YPb2TlBr8 (P2/m); r2SCAN+rVV10; effective mass of electrons 0.85 m_0